Computed values

Task: estimate the r2SCAN meta-GGA result for an O atom (bonded to 1 In, 1 Ga and 1 Zn; 2.64 Å from the defect) at an O vacancy holding two H (charge 0; as two H on metals; the missing O was bonded to 1 In, 1 Ga and 1 Zn; nearest metals Ga at 2.2 Å, Zn at 2.2 Å, In at 2.3 Å, Zn at 3.3 Å and Zn at 3.5 Å) in amorphous In-Ga-Zn-O (In:Ga:Zn = 1:3:6) (remark: not checked against measurements; a learned potential made the glass; with the core hole its sign may differ).
Answer: initial-state ΔBE(O 1s) vs. the O mean in the defect-free film -0.49 eV and initial-state O 1s core-level binding energy shift relative to the same atom in the defect-free structure 0.02 eV

Task: estimate the r2SCAN meta-GGA result for a Ga atom (bonded to 5 O; 3.42 Å from the defect) at an O vacancy holding one H (charge +1; as H on metal; the missing O was bonded to 3 Ga; nearest metals Ga at 1.7 Å, Ga at 1.9 Å, Ga at 2.1 Å, Ga at 3.3 Å and Ga at 3.4 Å) in glassy Ga<sub>2</sub>O<sub>3</sub> (remark: not checked against measurements; a learned potential made the glass; without the cell's charged background, about 0.2 eV higher per unit of positive charge; with the core hole its sign may differ).
Answer: initial-state ΔBE(Ga 1s) vs. the Ga mean in the defect-free film 0.18 eV and initial-state Ga 1s core-level binding energy shift relative to the same atom in the defect-free structure 0.35 eV

Q: What does RPBE//rev-vdW-DF2 give for the reaction Rh(MeCp)(chd)* → Rh(cyclo[CH2CHCHCHCHCH])(MeCp)* + H* on Rh(211) (chd: 1,3-cyclohexadiene) (remark: this method puts whole depositions too far uphill; a bond is so stretched that an adsorbate may be little more than its pieces)?
A: The Δ<sub>r</sub>E for separately adsorbed species is -2.09 eV.

Task: estimate the RPBE//rev-vdW-DF2 result for the surface reaction W(C<sub>2</sub>H<sub>5</sub>)Cl<sub>4</sub>_ads → WCl<sub>4</sub>_ads + C<sub>2</sub>H<sub>5</sub>_ads over W(110) (remark: only an estimate, as no saddle converged).
Answer: energy barrier for the surface reaction from the adsorbed initial state 0.63 eV

Task: estimate the r2SCAN meta-GGA result for S substituting for Sc at the coincidence interface of Al<sub>3</sub>Sc(111) with N-terminated TiN(111) (most stable site, one solute atom per 0.87 nm², matched at 1:4 surface cells, rotated by 0°, TiN strained by -3.4% and -3.4%) (remark: an idealized interface, with no sites tried inside the TiN).
Answer: distance between the sulfur solute and its closest aluminum neighbor 2.37 angstrom, distance between the sulfur solute and its closest nitrogen neighbor 3.15 angstrom, QTAIM charge of the S solute -1.75 e and S solute Voronoi volume 16.5 Å^3

Task: estimate the RPBE//r2SCAN+rVV10 result for the etch step (*Si)2(*SiI)SiI + I2(g) → (*Si)2SiI2 + *SiI2 (I2 breaking the Si-Si dimer bond) on (2×1) Si(100) with I on every dimer atom, one each (1.18 nm² cell) (remark: not checked against measurements; includes the strain of a crowded layer).
Answer: adsorption energy E<sub>ads</sub> prior to reaction, with negative values for exothermic adsorption -0.02 eV

Q: What does DFT (PBEsol) give for the tungsten-containing Σ = 13 (510)[001] symmetrical tilt boundary in body-centred cubic Mo (1.32 solute atoms per nm²) (remark: the same calculation in r2SCAN missed its lab check; the solute's site lies off the boundary plane)?
A: The segregation energy at the most favorable segregation site, referenced to the lowest-energy bulk Mo site (negative means segregation is favorable) is 0.03 eV.

Task: estimate the r2SCAN+rVV10 result for a freestanding (001)-oriented HfO<sub>2</sub> thin film 12 cation layers thick, cut from the ferroelectric orthorhombic Pca2_1 phase (polar axis c, with 2 H2O taken up on each face and 1 × (H⁺ taken off on the positive face and H⁺ added on the negative face) per 26 Å² cell) (remark: not checked against measurements; rough, as the bare film leaves this phase).
Answer: H<sub>2</sub>O uptake energy per cell with respect to the clean slab (negative values favor uptake) -7.566 eV